Computed values

PBEsol run on CSi7 [R3, No. 146], Sb_Si defect (site 2 of 3), 1 out of 28 finished: substitution energy E_sub = 1.67 eV
r²SCAN run on GaVC2 [P1, No. 1], Hg_Ga defect (site 5 of 5), 1 out of 10 (remark: doubtful: it includes the strain energy of another functional's geometry) finished: substitution energy E_sub = 3.20 eV
PBE+D3(BJ) run on layered hexagonal AlN, In_Al defect, 1 out of 16 (remark: doubtful: it includes the strain energy of another functional's geometry) finished: substitution energy E_sub = 4.52 eV
MACE-MPA-0 (machine-learned potential) run on AuCu2AsS4 [P-42m, No. 111], Zn_Au defect, 1 out of 4 finished: substitution energy E_sub = -1.66 eV
PBEsol run on Ir3In [Pm-3m, No. 221], Cd_In defect, 1 out of 8 finished: substitution energy E_sub = 0.82 eV
r²SCAN run on CdTe, Se_Te defect, 1 out of 16 (remark: doubtful: it includes the strain energy of another functional's geometry) finished: substitution energy E_sub = -0.30 eV
PBE run on epsilon-Fe2N-type W2C, P_C defect (site 1 of 2), 1 out of 9 finished: substitution energy E_sub = 2.72 eV
PBEsol run on Ge2Si [P3m1, No. 156], As_Si defect (site 3 of 4), 1 out of 12 finished: substitution energy E_sub = 0.54 eV
PET-MAD-S 1.6 (machine-learned potential) run on ZrRuP [Pnma, No. 62], As_P defect, 1 out of 8 finished: substitution energy E_sub = 0.79 eV
PET-OMAD-S (machine-learned potential) run on IrRh2Sn [I4/mmm, No. 139], Ru_Ir defect, 1 out of 8 finished: substitution energy E_sub = 0.07 eV
PBE run on Ba3SrH6N2Se12 [P-6], S substituting for Se (2-fold site), 1 in 12 finished: substitution energy E_sub = -0.21 eV
PET-MAD-S 1.6 (machine-learned potential) run on In2Ga2AlAs5 [Cm, No. 8], Sn_In defect (site 1 of 2), 1 out of 6 finished: substitution energy E_sub = 0.58 eV
LDA run on Si4CGe3 [Pm, No. 6], S_C defect (site 2 of 2), 1 out of 4 finished: substitution energy E_sub = -1.71 eV
PW91 run on Nb4AsP3 [Cc], S substituting for P (site 2 of 3), 1 in 12 (remark: doubtful: it includes the strain energy of another functional's geometry) finished: substitution energy E_sub = -0.42 eV
PBE run on GeSi2 [P-3m1, No. 164], Bi_Ge defect, biaxially strained by +1% in the (0001) plane ({111} in cubic notation), substituted fraction 1/8 finished: substitution energy E_sub = 1.74 eV
PBEsol run on Ga5AlP6 [C222, No. 21], Si_P defect (next to 4 Ga), 1 out of 12 finished: substitution energy E_sub = 1.75 eV
LDA run on Mg2ZnCl6, Br_Cl defect (next to 1 Mg and 2 Zn) in a sheet, 1 out of 18 (remark: doubtful: it includes the strain energy of another functional's geometry) finished: substitution energy E_sub = 0.34 eV
r²SCAN run on Pb4Sn3S2Se5 [C2], Bi substituting for Sn (next to 6 Se), 1 in 6 (remark: doubtful: it includes the strain energy of another functional's geometry) finished: substitution energy E_sub = 0.58 eV
PBEsol run on Li2GaAlO4 [C2/m, No. 12], Si_Ga defect, 1 out of 4 finished: substitution energy E_sub = 0.78 eV
PBEsol run on TiAl [P-6m2, No. 187], W_Ti defect, 1 out of 18 finished: substitution energy E_sub = 0.17 eV
r2SCAN+rVV10 run on CrN [I4/mmm, No. 139], S_N defect, 1 out of 16 (remark: doubtful: it includes the strain energy of another functional's geometry) finished: substitution energy E_sub = 3.72 eV
SevenNet-0 (machine-learned potential) run on VNbS4 [P-6m2, No. 187], Co_V defect, 1 out of 4 (remark: doubtful: it includes the strain energy of another functional's geometry) finished: substitution energy E_sub = 2.11 eV
PBE run on TiSiO4 [Cmmm, No. 65], Ag_Si defect, 1 out of 4 (remark: doubtful: it includes the strain energy of another functional's geometry) finished: substitution energy E_sub = 8.77 eV
rVV10 run on NbWSe3Te [P3m1, No. 156], Bi_W defect, 1 out of 4 finished: substitution energy E_sub = 2.81 eV
PET-OMat-S (machine-learned potential) run on TiSSe [P3m1], Bi substituting for Se (site 3 of 3), 1 in 12 (remark: doubtful: it includes the strain energy of another functional's geometry) finished: substitution energy E_sub = 1.40 eV
PBE run on HfZrO4 [P-4m2, No. 115], Sc_Hf defect, 1 out of 4 (remark: doubtful: it includes the strain energy of another functional's geometry) finished: substitution energy E_sub = 2.55 eV
PBE run on YB2C2 [C2/m], N substituting for B, 1 in 12 finished: substitution energy E_sub = 3.42 eV
PBE run on CuAl2-type Zr2Ni, Hf_Zr defect, 1 out of 16 finished: substitution energy E_sub = 0.01 eV
PBEsol run on TiSnS4 [Imma, No. 74], Bi_Sn defect, 1 out of 6 finished: substitution energy E_sub = 0.41 eV
PBEsol run on Ga3As2Sb [P3m1], Sn substituting for Sb, 1 in 4 finished: substitution energy E_sub = 0.51 eV
PET-OMat-S (machine-learned potential) run on MgCd2ZnS2O2 [Amm2, No. 38], Cl_S defect (next to 2 Zn), 1 out of 8 finished: substitution energy E_sub = -0.08 eV
PET-OMat-S (machine-learned potential) run on Ca2Cu6P5 [Fmmm], Hf substituting for Ca, 1 in 4 finished: substitution energy E_sub = 1.92 eV